With ωB97M-V/SMD//B3LYP-D4 with no outer waters and a literature proton hydration energy, we obtain for the formation of [BF(OH)3]⁻ from [BF(OH)2] and H2O in aqueous solution with release of H⁺ (remark: this method missed its lab check; the method's mean absolute error on like measurements is 4.1 log units) a pKa value at 25 °C of 4.8 and a standard Gibbs free energy of reaction at 25 °C of 27.2 kJ mol⁻¹.
Calculations on the aqueous-phase deprotonation step [Zn(C2O4)(H2O)4] → [Zn(C2O4)(OH)(H2O)2]⁻ + H2O + H⁺ (ligand, in any protonation state: oxalate) with ωB97M-V/SMD//B3LYP-D4 with 12 explicit outer waters (remark: this method missed its lab check; the method's mean absolute error on like measurements is 1.6 log units) yield a pKa value at 25 °C of 9.4 and a standard Gibbs free energy of reaction at 25 °C of 53.6 kJ mol⁻¹.
Calculations on the aqueous equilibrium [Zn(C2H3N3)(H2O)5]²⁺ ⇌ [Zn(C2H2N3)(H2O)5]⁺ + H⁺ (ligand, in any protonation state: 1,2,4-triazole) with DLPNO-CCSD(T)/CBS//B3LYP-D4 plus ωB97M-V/SMD solvation with no outer waters and a literature proton hydration energy (remark: the same calculation in ωB97M-V/SMD missed its lab check; the method's mean absolute error on like measurements is 4.4 log units) yield a pKa value at 25 °C of 7.5.
Calculations on the reaction [RuO(H2O)5]²⁺ ⇌ [Ru(OH)3(H2O)3]⁺ + H⁺ in aqueous solution with ωB97M-V/SMD//B3LYP-D4 with no outer waters and a literature proton hydration energy (remark: this method missed its lab check; the method's mean absolute error on like measurements is 4.1 log units) yield a pKa value at 25 °C of -3.7 and a standard Gibbs free energy of reaction at 25 °C of -21.2 kJ mol⁻¹.
Calculations on the aqueous equilibrium [TaF3(OH)2(H2O)] ⇌ [TaOF3(OH)(H2O)]⁻ + H⁺ with LC-ωPBE-D3(BJ)/SMD//B3LYP-D4 with no outer waters and a literature proton hydration energy (remark: the same calculation in ωB97M-V/SMD missed its lab check; the method's mean absolute error on like measurements is 4.1 log units) yield a pKa value at 25 °C of 1.2.
Calculations on the aqueous equilibrium [Sb(H3SiO4)(OH)2(H2O)] ⇌ [Sb(H2SiO4)(OH)2(H2O)]⁻ + H⁺ (ligand, in any protonation state: silicate) with ωB97M-V/SMD//B3LYP-D4 with no outer waters and a literature proton hydration energy (remark: this method missed its lab check; the method's mean absolute error on like measurements is 4.1 log units) yield a pKa value at 25 °C of 11.0 and a standard Gibbs free energy of reaction at 25 °C of 62.6 kJ mol⁻¹.
Calculations on the formation of [VO2F2(OH)]²⁻ and H⁺ from [VO2F2]⁻ and H2O in water with r2SCAN-D4/SMD//B3LYP-D4 with 12 explicit outer waters (remark: the same calculation in ωB97M-V/SMD missed its lab check; the method's mean absolute error on like measurements is 2.6 log units) yield a pKa value at 25 °C of 5.1.
With r2SCAN-D4/SMD//B3LYP-D4 with 12 explicit outer waters, we obtain for the formation of [MoOF5(OH)]²⁻ and H⁺ from [MoOF5]⁻ and H2O in water (remark: the same calculation in ωB97M-V/SMD missed its lab check; the method's mean absolute error on like measurements is 2.6 log units) a pKa value at 25 °C of 6.4.
Calculations on the aqueous equilibrium C5H8NO4⁻ ⇌ C5H7NO4²⁻ + H⁺ (ligand, in any protonation state: L-glutamate) with ωB97M-V/SMD//B3LYP-D4 with no outer waters and a literature proton hydration energy (remark: this method missed its lab check; the method's mean absolute error on like measurements is 3.0 log units) yield a pKa value at 25 °C of 12.6 and a standard Gibbs free energy of reaction at 25 °C of 71.9 kJ mol⁻¹.
With r2SCAN-D4/SMD//B3LYP-D4 with no outer waters and a literature proton hydration energy, we obtain for H⁺ release from aqueous [Co(C2H7O7P2)(H2O)4]⁺ to form dissolved [Co(C2H6O7P2)(H2O)4] (ligand, in any protonation state: 1-hydroxyethane-1,1-diphosphonate) (remark: the same calculation in ωB97M-V/SMD missed its lab check; the method's mean absolute error on like measurements is 4.0 log units) a pKa value at 25 °C of -1.9.
With PBE0-D3(BJ)/SMD//B3LYP-D4 with no outer waters and a literature proton hydration energy, we obtain for the reaction [IrCl(H2O)5]²⁺ ⇌ [IrCl(OH)(H2O)4]⁺ + H⁺ in aqueous solution (remark: the same calculation in ωB97M-V/SMD missed its lab check; the method's mean absolute error on like measurements is 4.1 log units; a structure keeps a stray imaginary mode) a pKa value at 25 °C of 1.4.
With ωB97M-V/SMD//B3LYP-D4 with 12 explicit outer waters, we obtain for H⁺ release from aqueous [Co(HO2)(H2O)5]⁺ to form dissolved [Co(HO2)(OH)(H2O)4] (ligand, in any protonation state: peroxide) (remark: this method missed its lab check; the method's mean absolute error on like measurements is 1.6 log units) a pKa value at 25 °C of 9.9 and a standard Gibbs free energy of reaction at 25 °C of 56.5 kJ mol⁻¹.
Calculations on H⁺ release from aqueous [Cd(NO3)(H2O)5]⁺ to form dissolved [Cd(NO3)(OH)(H2O)4] (ligand, in any protonation state: nitrate) with ωB97M-V/SMD//B3LYP-D4 with 12 explicit outer waters (remark: this method missed its lab check; the method's mean absolute error on like measurements is 1.6 log units; a species may have a lower form) yield a pKa value at 25 °C of 10.5 and a standard Gibbs free energy of reaction at 25 °C of 59.8 kJ mol⁻¹.
Calculations on the reaction [Sn(C2H3N3)(H2O)3]²⁺ ⇌ [Sn(C2H3N3)(OH)(H2O)2]⁺ + H⁺ in aqueous solution (ligand, in any protonation state: 1,2,4-triazole) with r2SCAN-D4/SMD//B3LYP-D4 with no outer waters and a literature proton hydration energy (remark: the same calculation in ωB97M-V/SMD missed its lab check; the method's mean absolute error on like measurements is 4.0 log units) yield a pKa value at 25 °C of -0.3.
With ωB97M-V/SMD//B3LYP-D4 with 12 explicit outer waters, we obtain for the reaction [Y(NH3)(H2O)7]³⁺ ⇌ [Y(NH3)(OH)(H2O)6]²⁺ + H⁺ in aqueous solution (remark: this method missed its lab check; the method's mean absolute error on like measurements is 1.6 log units) a pKa value at 25 °C of 6.4 and a standard Gibbs free energy of reaction at 25 °C of 36.6 kJ mol⁻¹.
With PBE0-D3(BJ)/SMD//B3LYP-D4 with no outer waters and a literature proton hydration energy, we obtain for the aqueous equilibrium [Si(C4H4O6)(OH)3]⁻ ⇌ [Si(C4H3O6)(OH)3]²⁻ + H⁺ (ligand, in any protonation state: L-tartrate) (remark: the same calculation in ωB97M-V/SMD missed its lab check; the method's mean absolute error on like measurements is 4.1 log units) a pKa value at 25 °C of 5.4.
With r2SCAN-D4/SMD//B3LYP-D4 with no outer waters and a literature proton hydration energy, we obtain for H⁺ release from aqueous [Ru(NO3)(H2O)5]⁺ to form dissolved [Ru(NO3)(OH)(H2O)4] (ligand, in any protonation state: nitrate) (remark: the same calculation in ωB97M-V/SMD missed its lab check; the method's mean absolute error on like measurements is 4.0 log units) a pKa value at 25 °C of 10.3.
Calculations on the dissociation of [Y(OH)(H2O)7]²⁺ into [Y(OH)2(H2O)5]⁺, H2O and H⁺ in water with ωB97M-V/SMD//B3LYP-D4 with 12 explicit outer waters (remark: this method missed its lab check; the method's mean absolute error on like measurements is 1.6 log units) yield a pKa value at 25 °C of 9.7 and a standard Gibbs free energy of reaction at 25 °C of 55.2 kJ mol⁻¹.
Calculations on the reaction [Ni(C3H4N2)(H2O)5]²⁺ ⇌ [Ni(C3H4N2)(OH)(H2O)4]⁺ + H⁺ in aqueous solution (ligand, in any protonation state: pyrazole) with ωB97M-V/SMD//B3LYP-D4 with no outer waters and a literature proton hydration energy (remark: this method missed its lab check; the method's mean absolute error on like measurements is 4.1 log units) yield a pKa value at 25 °C of 8.7 and a standard Gibbs free energy of reaction at 25 °C of 49.6 kJ mol⁻¹.
Calculations on the aqueous equilibrium [MoO(H2O)5]²⁺ ⇌ [Mo(OH)3(H2O)3]⁺ + H⁺ with ωB97M-V/C-PCM//B3LYP-D4 with no outer waters and a literature proton hydration energy (remark: the same calculation in ωB97M-V/SMD missed its lab check) yield a pKa value at 25 °C of -3.1.
Calculations on the dissociation of aqueous C6H19N4⁺ into H⁺ and C6H18N4 (ligand, in any protonation state: triethylenetetramine) with ωB97M-V/SMD//B3LYP-D4 with 12 explicit outer waters plus a DLPNO-CCSD(T) correction found without them (remark: the method's mean absolute error on like measurements is 1.0 log units) yield a pKa value at 25 °C of 10.8.
With PBE0-D3(BJ)/SMD//B3LYP-D4 with no outer waters and a literature proton hydration energy, we obtain for the aqueous equilibrium C10H9N2⁺ ⇌ C10H8N2 + H⁺ (ligand, in any protonation state: 2,2′-bipyridine) (remark: the same calculation in ωB97M-V/SMD missed its lab check; the method's mean absolute error on like measurements is 3.8 log units) a pKa value at 25 °C of 8.0.
With DLPNO-CCSD(T)/CBS//B3LYP-D4 plus ωB97M-V/SMD solvation with no outer waters and a literature proton hydration energy, we obtain for the aqueous equilibrium C3H12N2²⁺ ⇌ C3H11N2⁺ + H⁺ (ligand, in any protonation state: 1,3-diaminopropane) (remark: the same calculation in ωB97M-V/SMD missed its lab check; the method's mean absolute error on like measurements is 3.2 log units) a pKa value at 25 °C of 7.5.
Calculations on the aqueous equilibrium [PdCl2(H2O)2] ⇌ [PdCl2(OH)(H2O)]⁻ + H⁺ with PBE0-D3(BJ)/SMD//B3LYP-D4 with no outer waters and a literature proton hydration energy (remark: the same calculation in ωB97M-V/SMD missed its lab check; the method's mean absolute error on like measurements is 4.1 log units) yield a pKa value at 25 °C of 7.5.